Computed values

| crystal | space group | case | functional | remark | result |
|---|---|---|---|---|---|
| CdZn2S2Se(10-10) slab | P63mc | film thickness 6.8 Å | r²SCAN | - | surface energy 0.38 J/m2 |
| Ba4SrSn3O12 | Im-3m | Sn_{i}× defect, 40-atom host supercell | GGA-PBEsol | - | largest shift of a host atom 0.751 Å |
| Sc2PTe2 | - | Cl_{Te} defect in a sheet, with 12.5% chlorine | DFT-LDA | - | work function 5.70 eV |
| Pt3Se4Te2 | Cm | 2D sheet, number of layers: 1 | HISS+SOC | - | theoretical band gap 1.37 eV |
| IrCuAl2(110) slab | Cmme | film thickness 4.3 Å | r²SCAN | - | work function 4.76 eV |
| Zr2CrIr2CuAl2 | P-4m2 | - | r2SCAN+rVV10 | - | density of states within about 0.4 eV of the Fermi level 0.312 states/eV per atom; spin polarisation near the Fermi level 51.11 %; largest spin moment on one atom 3.314 μB |
| ordered CsNa1.5Li0.5As | Pm | V_{Li}× defect, 32-atom supercell, referenced to the pure elements | GGA-PBEsol | - | formation energy 1.10 eV |
| Sc3Rh(010) slab | Pnma | film thickness 4.2 Å | optPBE-vdW | - | density of states within about 0.2 eV of the Fermi level 0.934 states/eV per atom |
| Ta3W2Mo2 | P-1 | (100) surface, 8.1 Å film | TM | doubtful: it includes the strain energy of another functional's geometry | surface energy 3.63 J/m2 |
| ordered K0.4Li0.6I | C2/m | V_{K}× defect, 30-atom supercell, referenced to the pure elements | PET-OMat-S (machine-learned potential) | - | formation energy 2.91 eV |
| Ir3S2Te4 | C2/m | - | HSE | - | density of states within about 0.4 eV of the Fermi level 0.148 states/eV per atom |
| alpha-Sn | - | Te_{Sn} defect, 1 out of 32 | HSE | - | substitution energy 1.13 eV |
| TiNb2Ru6Al3 | I4/mmm | neutral Ru-on-Nb antisite, 24-atom cell, from the pure elements | GAM | doubtful: it includes the strain energy of another functional's geometry | formation energy 1.92 eV |
| MnRuNiAl(110) slab | F-43m | film thickness 6.2 Å | HSE | - | net magnetic moment 1.15 μB/atom |
| HfCoGe(100) slab | Pnma | film thickness 6.4 Å | r²SCAN | - | mean distance to the nearest neighbour 2.389 Å; distance between the film's outermost nuclei 6.188 Å; shortest distance between two atoms 2.281 Å |
| Ta4MoSSe9 | R3m | - | r2SCAN+D3(BJ) | - | density of states within about 0.4 eV of the Fermi level 0.520 states/eV per atom |